Simulation summary

[HSE06] a C vacancy with added 2 H near the interface of SiO2 on the polar faces of 4H-SiC, 3.8 Å into the 4H-SiC from interface 1, the Si face, (0001), of 4H-SiC against SiO2 (remark: one site in one model; a metastable level; this method missed its lab check): thermodynamic transition level ε(0/-1) relative to the 4H-SiC valence band maximum = 2.94 eV, thermodynamic transition level ε(-1/-2) relative to the 4H-SiC valence band maximum = 2.91 eV
[PBEsol on HSE06 geometries] wurtzite AlN (P63mc), Pt on Al's site, charge -2, spin 1/2, about C1 symmetry, nucleus: Al with 4 N at 1.80 to 1.91 Å, 3.0 Å from the atom with the most spin (remark: the isotropic part lacks core polarization): ²⁷Al isotropic hyperfine coupling constant = 23.1 MHz, ²⁷Al anisotropic hyperfine constant b (A∥ = a + 2b) = 1.83 MHz
[harmonic transition-state theory on optB88-vdW//rev-vdW-DF2] CH2CHCH2* → CH2CCH2* + H* over Si-terminated NiSi2(111) in the presence of 5.2 CH3 per nm², simulation cell of 1.15 nm² in the surface plane (remark: the same calculation in rev-vdW-DF2 missed its lab check on clean surfaces' barriers): log10(k_f/s⁻¹) at 200 °C = -2.2, log10(k_f/s⁻¹) at 300 °C = 0.3, log10(k_f/s⁻¹) at 400 °C = 2.0, log10 k_b (s⁻¹ per site, unit coverages) at 300 °C = 4.0
[DD-r2SCAN] 4H-SiC (P63mc, no. 186), defect pair of oxygen at the carbon position and beryllium at the silicon position (OC–BeSi), ground-state configuration in each charge state (remark: not checked against measurements): lowest eigenvalue of the elastic dipole tensor in charge state 0 (positive for lattice expansion) = -7.5 eV, median of the three elastic dipole tensor eigenvalues for the defect with charge 0 (positive when the crystal tends to expand) = -6.4 eV, P_1 in the 0 charge state (elastic dipole principal values ordered P_1 ≥ P_2 ≥ P_3, positive for dilatation of the crystal) = 2.1 eV
[r2SCAN ΔSCF on HSE06 geometries] SiO2/Si(111) interface, Si atom (bonded to 4 Si at 2.36 to 2.42 Å; 2.4 Å from the defect's centre; 1.5 Å into the Si from the interface) at a Si vacancy (charge -1; spin moment 1 μB; 0.9 Å into the Si from the interface) in a stack (remark: atoms' shifts narrowly missed their lab check; one small model of the interface; the mean of any spin-split line; the carrier is trapped on other atoms nearby; the frozen core made Si's shifts 12% too large in test molecules): Si 2p CLS vs. the same atom with the defect absent = -0.40 eV
[r2SCAN on r2SCAN+rVV10 geometries] 2H-WSe2 (P63/mmc) with F on 6.25% of the Se sites (2.0×10²¹ cm⁻³), bulk layered crystal, periodic array of neutral dopants, at the undoped r2SCAN+rVV10 lattice, site symmetry m, no spin-orbit coupling (remark: not checked against measurements; another form is close in energy, and other methods may prefer it): CBM weight on F = 2.4 %, CBM exchange splitting ΔE_ex (minority − majority) = -0.010 eV
[ωB97M-V//ωB97X-D3(BJ)] the gas-phase protolysis MoO2Cl2 + HBr → MoO2BrCl + HCl (remark: this method missed its lab check on activation energies): enthalpic barrier at 298 K from infinitely separated reactants along the singlet reaction path = 53.4 kJ/mol
[binary-encounter-Bethe (BEB) theory on Hartree-Fock orbitals with an ωB97M-V threshold] gaseous SiH3(hmds), name: (bis(trimethylsilyl)amino)silane (remark: this method missed its lab check): maximum total electron-impact ionization cross section = 29.0 Å²
[ωB97X-D3(BJ)] gaseous VCl3(NHtBu)⁻, triplet, anion of: (tert-butylamido)trichlorovanadium: E_ZPE = 3.856 eV
[PBEsol] Nb (Im-3m, no. 229), defect pair of a lattice vacancy and the carbon interstitial (V_{Nb}–C_{i}) (remark: not checked against measurements): relative formation energy of C (most stable site = 0) = 2.88 eV
[LAK on r2SCAN geometries] amorphous 1:4:1 indium-gallium-zinc oxide, Ga atom (bonded to 5 O at 1.82 to 2.27 Å), defect-free quenched configuration #4 (remark: such values missed their lab check; a learned potential made the glass): gallium-71 quadrupolar coupling C_Q = -20.7 MHz
[TASK on r2SCAN geometries] 4H-SiC (P63mc) doped with 7.6×10²⁰ cm⁻³ Tl (1.56% of the C sublattice), periodic supercell, dopant charge state q = 0, h site next to 4 Si, undoped r2SCAN cell parameters, site point group 3m, SOC not included (remark: not checked against measurements; another form is close in energy, and other methods may prefer it): calculated mean energy of the majority-spin Tl p level in the gap relative to the VBM = 1.46 eV, calculated lowest energy of the majority-spin Tl p-like state in the forbidden gap, measured from the valence-band maximum = 1.26 eV, calculated top of the majority-spin Tl p level in the gap above the valence band edge = 1.78 eV, occupation of the in-gap majority-spin Tl p state = 100 %, share on Tl of the majority-spin Tl p level in the gap = 32 %
[r2SCAN+rVV10] bare Ru(0001) surface, band of the Si-Cl stretch of Cl bonded to Si (mixed with the Ru-Si stretch of Si bonded to three Cl and Ru; one mode per cell) at the reacting site after the step SiCl4 → SiCl3* + Cl*, lateral cell size 1.0 nm² (remark: not checked against measurements; the product may have lower forms): infrared intensity I_⊥ (per cell, field perpendicular to the surface plane) = 70 km/mol
[binary-encounter-Bethe (BEB) theory on G0W0 levels//ωB97X-D3(BJ)] gaseous Ti(MeCp)I3, name: triiodo(methylcyclopentadienyl)titanium (remark: not checked against measurements): ⟨σ_ion v⟩ for Maxwellian electrons at kT_e = 2 eV = 2.1e-15 m³/s, ⟨σ_ion v⟩ for Maxwellian electrons at kT_e = 3 eV = 1.3e-14 m³/s, ⟨σ_ion v⟩ for Maxwellian electrons at kT_e = 5 eV = 7.1e-14 m³/s, ⟨σ_ion v⟩ for Maxwellian electrons at kT_e = 10 eV = 3e-13 m³/s
[HISS] quartz (SiO2) (P3221, no. 154), defect pair of a silicon vacancy and zirconium at the silicon position (VSi–ZrSi), N↑ − N↓ equivalent to 1 μB at q = -1 and 0 μB at q = -2 (remark: the same atoms are lower as another defect; it has rearranged away from the named sites; such values missed their lab check): reorganization energy in charge state -1, from the optimized geometry of charge state -2 = 1.76 eV, S (q = -1, from the q = -2 geometry) = 45, 1D effective phonon energy ħΩ, charge -1, -1/-2 CCD = 34 meV, reorganization energy in charge state -2, from the optimized geometry of charge state -1 = 1.82 eV, S (q = -2, from the q = -1 geometry) = 42, 1D effective phonon energy ħΩ, charge -2, -1/-2 CCD = 38 meV
[rev-vdW-DF2] bare Si(001)-2×1, band of the antisymmetric Si-C stretch of C bonded to four Si (the higher in wavenumber of 2 such; one mode per cell) at the reacting site after the step Si2H6(g) → Si2H5* + H* (at the two atoms of one dimer (bare Si and bare C)), lateral cell size 2.4 nm² (remark: the product may have lower forms): d_avg of the bonds involved in the stretching mode = 1.956 Å